Simulation summary

crystal & space group & functional & result & experiment \\
\hline
NiMnSb$_2$ & P-3m1, #164 & DFT-r2SCAN & calculated band gap with SOC 0.00 eV & - \\
Sr2ScPt4Sn3 & P-4m2 & DFT-r2SCAN & unscreened free-carrier plasma energy ħω_p 3.44 eV; lowest principal unscreened plasma frequency 2.19 eV; lowest plasmon energy ħω_pl 12.37 eV; Q$_{LSP}$ (−ε′/ε″) at 633 nm 0.37; fraction of incident sunlight absorbed by an opaque specimen 43 %; visible light transmittance of a 10 nm film 40 % & - \\
SnAlAgS$_4$ & Imma, #74 & DFT-r2SCAN & mean Ag Bader volume 21.7 Å^3; mean Al Bader volume 4.9 Å^3; mean Sn Bader volume 14.9 Å^3; mean S Bader volume 25.7 Å^3 & - \\
Ba2RuO3 & Immm & DFT-r2SCAN & average electron effective mass 1.20 m_0 & - \\
ordered Ta$_{0.5}$Nb$_{0.5}$Rh & P4/mmm, #123 & DFT-r2SCAN & ε″ (interband, 0.5 eV) 43; ε″ (interband, 0.75 eV) 25; ε″ (interband, 1 eV) 20; ε″ (interband, 1.25 eV) 17; ε″ (interband, 1.5 eV) 17; ε″ (interband, 2 eV) 34 & - \\
Y2Co2SnSiC & Cm & DFT-r2SCAN & stiffness coefficient c$_{46}$ 6.5 GPa & - \\
GaZn$_7$Cu$_5$ & Imm2, #44 & DFT-r2SCAN & reflectance (λ = 450 nm) 78 %; reflectance (λ = 550 nm) 81 %; reflectance (λ = 633 nm) 81 %; reflectance (λ = 650 nm) 80 % & - \\
NbInF$_6$ & R-3m, #166 & DFT-r2SCAN & G 6.2 GPa; Young's modulus E 16.8 GPa; Poisson's ratio (μ) 0.36; density ρ 3.97 g cm⁻³; B 18.8 GPa; universal elastic anisotropy (A$_U$) 1.7 & - \\
MnCeK$_2$O$_4$ & P2/m, #10 & r²SCAN+U & avg. Bader charge (K) 0.81 e; avg. Bader charge (Ce) 2.28 e; avg. Bader charge (Mn) 1.49 e; avg. Bader charge (O) -1.35 e & - \\
YAg6Al2 & P4/mmm & DFT-r2SCAN & wavelength of the reflectance dip 400 nm; R$_{min}$ at the reflectivity dip 41 % & - \\
SnNi$_2$Sc$_2$ & Immm, #71 & DFT-r2SCAN & worst-axis resistivity scaling figure of merit ρ$_0$ × λ 36.1 ×10⁻¹⁶ Ω m² & - \\
gehlenite (C2AS) & - & DFT-HSE06 & calculated smallest direct band-gap energy E$_g$,dir 6.35 eV; calculated band gap with SOC 6.09 eV & optical gap 5.74 eV (tetragonal, powder, host absorption edge, undoped, diffuse reflectance) \\
EuCo2Ga3 & Cmcm & DFT-r2SCAN & reflectance (λ = 450 nm) 47 %; reflectance (λ = 550 nm) 52 %; reflectance (λ = 633 nm) 52 %; reflectance (λ = 650 nm) 52 % & - \\
Ca$_2$O$_2$H$_2$BrCl & P3m1, #156 & DFT-r2SCAN & electric field gradient (EFG) V$_{zz}$ at bromine nuclei 7.38 ×10²¹ V/m²; electric field gradient asymmetry η at the bromine nucleus 0.00; size of the Br NMR quadrupolar coupling C$_Q$ 55.1 MHz; highest Br NQR frequency 27.6 MHz; electric field gradient (EFG) V$_{zz}$ at chlorine nuclei 1.63 ×10²¹ V/m²; electric field gradient asymmetry η at the chlorine nucleus 0.00 & - \\
NH4VO3 & Pbcm & DFT-HSE06 & calculated band gap 4.70 eV & - \\
Pa$_2$Sr$_2$O$_5$Se$_2$ & I4/mmm, #139 & DFT-r2SCAN & electric field gradient (EFG) V$_{zz}$ at selenium nuclei 5.78 ×10²¹ V/m²; electric field gradient asymmetry η at the selenium nucleus 0.00 & - \\